Sr2TcO4 (space group I4/mmm) was studied in r2SCAN, where its in-plane strain for the best match to the Ni(001) substrate without symmetry breaking equals 11.4 %, its minimum matching area on Ni(001) within 2% lattice mismatch equals 30 Å², its misfit strain for the best simple symmetry-preserving match to Ni(001) equals 11.4 % and its in-plane strain for the best simple epitaxial match to the nickel (001) substrate equals 11.4 %. Within r2SCAN, SrCoO2 (space group P4/nmm) is found to have an in-plane strain for the best match to the Ni(001) substrate without symmetry breaking of 6.1 %, a minimum matching area on Ni(001) within 2% lattice mismatch of 54 Å², a misfit strain for the best simple symmetry-preserving match to Ni(001) of 6.1 % and an in-plane strain for the best simple epitaxial match to the nickel (001) substrate of 6.1 %.